{"compound": "gaseous AsH2(NMe2)⁺", "system": "doublet, cation of: (dimethylamino)arsine", "method": "ωB97X-D3(BJ)", "zero-point energy [eV]": 2.664}